Simulation summary

crystal; system; functional; remark; result
amorphous SiO2 with 4.1 OH per 100 Å² of surface; "reaction O-H* + Zr(NMe2)4 → O-Zr(NMe2)3* + HNMe2 (Zr(NMe2)4 = tetrakis(dimethylamido)zirconium) at a full inhibitor layer of (dimethylamino)trimethylsilane (bound by SiMe3(NMe2) + H* → SiC3H9* + C2H7N; 2.8 per nm²), lateral cell area 1.45 nm², under 10 Pa of gas"; transition-state theory on rev-vdW-DF2//r2SCAN+rVV10; "not checked against measurements; one patch of a glass that a learned potential made; the slab has a lower form; with estimated vibrations"; "log10 of the net rate per site in s⁻¹ at 150 °C, ignoring competing reactions -18.7; log10 of the net rate per site in s⁻¹ at 250 °C, ignoring competing reactions -16.4; log10 of the net rate per site in s⁻¹ at 350 °C, ignoring competing reactions -14.7"
bare (110) face of tungsten; "reaction Hf(NMe2)4 → Hf(NMe2)3* + NMe2* (Hf(NMe2)4 = tetrakis(dimethylamido)hafnium) at a full inhibitor layer of acetic acid (bound by AcOH → C2H3O2* + ½ H2; 7.4 per nm²), lateral cell area 1.48 nm², under 10 Pa of gas"; transition-state theory on optB88-vdW//r2SCAN+rVV10; "not checked against measurements; from a constrained structure, not a true saddle; the final products' energy is unknown; the inhibitors move aside, over an unknown barrier; with estimated vibrations"; "log10 of the net rate per site in s⁻¹ at 150 °C, ignoring competing reactions -77.0; log10 of the net rate per site in s⁻¹ at 250 °C, ignoring competing reactions -63.6; log10 of the net rate per site in s⁻¹ at 350 °C, ignoring competing reactions -54.5"
bare (0001) face of ruthenium; "reaction Hf(MeCp)2Me(OMe) → C14H19HfO* + H* (by C-H scission; Hf(MeCp)2Me(OMe) = methoxo(methyl)bis(methylcyclopentadienyl)hafnium) at a full inhibitor layer of bis(dimethylamino)dimethylsilane (bound by SiMe2(NMe2)2 → SiC6H17N2* + ½ H2; 1.9 per nm²), less one molecule per cell,, lateral cell area 1.57 nm², under 10 Pa of gas"; transition-state theory on optB88-vdW//r2SCAN+rVV10; "not checked against measurements; assumes that the H is carried off; with estimated vibrations"; "log10 of the net rate per site in s⁻¹ at 150 °C, ignoring competing reactions 4.1; log10 of the net rate per site in s⁻¹ at 250 °C, ignoring competing reactions 3.9; log10 of the net rate per site in s⁻¹ at 350 °C, ignoring competing reactions 3.0"
amorphous Si3N4 with 4.3 NH2 and 4.3 NH per nm²; "reaction [C5H8O2]H* + RuO4 → [C5H8O2]ORuO2(OH)* at a full inhibitor layer of pivalic acid (bound by tBuCOOH + NH2* → C5H9O2* + NH3; 3.4 per nm²), 1.16 nm² cell, gas at 10 Pa"; transition-state theory on optB88-vdW//r2SCAN+rVV10; "not checked against measurements; an unconfirmed saddle; its edge-sharing tetrahedra may be unusually reactive; its electronic state is in doubt; one patch of a glass that a learned potential made; the slab has a lower form; with estimated vibrations"; "log10 of the net rate per site in s⁻¹ at 150 °C, ignoring competing reactions -9.5; log10 of the net rate per site in s⁻¹ at 250 °C, ignoring competing reactions -7.5; log10 of the net rate per site in s⁻¹ at 350 °C, ignoring competing reactions -6.2"
amorphous Al2O3 with 7.2 OH per 100 Å² of surface; "reaction C2H5* + H2 → C2H6 + H* at a full inhibitor layer of iodoethane (bound by EtI + H* → C2H5* + HI; 4.5 per nm²), lateral cell area 1.11 nm², under 10 Pa of gas"; transition-state theory on ωB97M-V//r2SCAN+rVV10; "r2SCAN+rVV10 missed its lab check on layers' densities and losses; one patch of a glass that a learned potential made; the slab has a lower form; with estimated vibrations"; "log10 of the net rate per site in s⁻¹ at 150 °C, ignoring competing reactions -44.0; log10 of the net rate per site in s⁻¹ at 250 °C, ignoring competing reactions -35.3; log10 of the net rate per site in s⁻¹ at 350 °C, ignoring competing reactions -29.3; log10 of the net rate per site in s⁻¹ at 450 °C, ignoring competing reactions -25.0"
amorphous HfO2 with 6.7 OH per 100 Å² of surface; "reaction O-H* + Hf(NEtMe)4 → O-Hf(NEtMe)3* + HNEtMe (Hf(NEtMe)4 = tetrakis(ethylmethylamido)hafnium) at a full inhibitor layer of butanethiol (bound by BuSH + OH* → C4H9S* + H2O; 3.3 per nm²), lateral cell area 1.19 nm², under 10 Pa of gas"; transition-state theory on rev-vdW-DF2//r2SCAN+rVV10; "not checked against measurements; a surface atom is drawn up, over an unknown barrier; from a constrained structure, not a true saddle; one patch of a glass that a learned potential made; the separated products may be too high; with estimated vibrations"; "log10 of the net rate per site in s⁻¹ at 150 °C, ignoring competing reactions -17.0; log10 of the net rate per site in s⁻¹ at 250 °C, ignoring competing reactions -15.2; log10 of the net rate per site in s⁻¹ at 350 °C, ignoring competing reactions -13.9"